rSCAN run on ZrN [P63/mmc], P substituting for N, 25% P finished: D(E) averaged from about 0.4 eV below to about 0.4 eV above E_F = 0.225 states/eV per atom
PBE run on orthorhombic BaLaAuSi₃ [Amm2, #38] finished: D(E) averaged from about 0.4 eV below to about 0.4 eV above E_F = 0.494 states/eV per atom
r2SCAN run on orthorhombic Co₃NiSi₈ [Pmmm, #47] finished: D(E) averaged from about 0.4 eV below to about 0.4 eV above E_F = 0.240 states/eV per atom
PBE run on cubic La₃GaBr₃ [Pm3̄m, #221], S_Br, site fraction 1/12 finished: D(E) averaged from about 0.4 eV below to about 0.4 eV above E_F = 0.340 states/eV per atom
PBEsol run on orthorhombic SnGeSiC [Pmn2₁, #31] finished: D(E) averaged from about 0.4 eV below to about 0.4 eV above E_F = 0.290 states/eV per atom, energy relative to the composition-weighted average of Ge₂SiC and Sn₂SiC in their Pmn21 forms = -17.77 meV atom⁻¹
rSCAN run on orthorhombic TiSi [Cmmm, #65], neutral Hᵢ, 32-site supercell finished: D(E) averaged from about 0.4 eV below to about 0.4 eV above E_F = 0.535 states/eV per atom
PBE run on trigonal ZrTi₂N₃ [P3̄m1, #164], Fe_Ti, site fraction 1/8 finished: D(E) averaged from about 0.4 eV below to about 0.4 eV above E_F = 0.402 states/eV per atom, spin polarization near the Fermi level = -7.06 %, total spin moment per cell = 3.559 μB, maximum spin magnetic moment on a single atom = 3.134 μB
LDA run on Ga3AlN3P [P3m1], Cd substituting for Ga (site 3 of 3), 1 in 12 finished: D(E) averaged from about 0.4 eV below to about 0.4 eV above E_F = 0.067 states/eV per atom
LAK run on orthorhombic PtPd₃Si₄ [Cmc2₁, #36] finished: D(E) averaged from about 0.4 eV below to about 0.4 eV above E_F = 0.251 states/eV per atom
PBEsol run on tetragonal CaGaN [P4/nmm, #129] (remark: doubtful: the k-mesh, or the interpolation on it, may be too coarse) finished: D(E) averaged from about 0.4 eV below to about 0.4 eV above E_F = 0.163 states/eV per atom
PBEsol run on monoclinic Ti₂IrPtSi₄ [Pm, #6], Zr_Ti (site 2 of 2), site fraction 1/8 finished: D(E) averaged from about 0.4 eV below to about 0.4 eV above E_F = 0.459 states/eV per atom
PBEsol run on NbWCN [Pmm2], neutral C-on-N antisite, 32-atom cell finished: D(E) averaged from about 0.4 eV below to about 0.4 eV above E_F = 0.161 states/eV per atom
PBE run on NbPS [Immm], neutral S-on-P antisite, 30-atom cell (remark: doubtful) finished: D(E) averaged from about 0.4 eV below to about 0.4 eV above E_F = 0.536 states/eV per atom
SCAN run on orthorhombic Hf₃Nb₅C₅N₃ [Amm2, #38] finished: D(E) averaged from about 0.4 eV below to about 0.4 eV above E_F = 0.286 states/eV per atom
vdW-DF-cx run on tetragonal BaCd₁₁ [I4₁/amd, #141], Hg_Cd (site 2 of 3), site fraction 1/22 (remark: doubtful: the average over energy may be far from the value at the Fermi level itself, and can even change the other way) finished: D(E) averaged from about 0.4 eV below to about 0.4 eV above E_F = 0.288 states/eV per atom
PBE run on costibite CoSbS [Pmn2₁, #31], Fe_Co, site fraction 1/8 (remark: doubtful) finished: D(E) averaged from about 0.4 eV below to about 0.4 eV above E_F = 0.297 states/eV per atom
LDA run on Ba2CuHgS4 [P4/mmm], Bi substituting for Hg, 1 in 4 (remark: doubtful) finished: D(E) averaged from about 0.4 eV below to about 0.4 eV above E_F = 0.212 states/eV per atom
PBEsol run on trigonal InBNSb [P3m1, #156], Be_B, site fraction 1/9 finished: D(E) averaged from about 0.4 eV below to about 0.4 eV above E_F = 0.143 states/eV per atom
LDA run on SnMoS2Se2 [P3m1], Sb substituting for Sn, 1 in 4 finished: D(E) averaged from about 0.4 eV below to about 0.4 eV above E_F = 0.213 states/eV per atom
PBE run on hexagonal TiNbAlC [P6̄m2, #187] finished: D(E) averaged from about 0.4 eV below to about 0.4 eV above E_F = 0.358 states/eV per atom
TPSS run on r-TiAl₂ finished: D(E) averaged from about 0.4 eV below to about 0.4 eV above E_F = 0.446 states/eV per atom
PBEsol run on Ta2NbRu3 [P4/mmm] (remark: doubtful: the average over energy may be far from the value at the Fermi level itself, and can even change the other way) finished: D(E) averaged from about 0.4 eV below to about 0.4 eV above E_F = 0.836 states/eV per atom
PBEsol run on Ga6N5As [P3m1], Sn substituting for Ga (site 2 of 6), 16.7% Sn finished: D(E) averaged from about 0.4 eV below to about 0.4 eV above E_F = 0.199 states/eV per atom
GFN1-xTB (tight binding) run on TaSi3C4 [P3m1], neutral C-on-Si antisite (site 1 of 3), 32-atom cell finished: D(E) averaged from about 0.4 eV below to about 0.4 eV above E_F = 0.326 states/eV per atom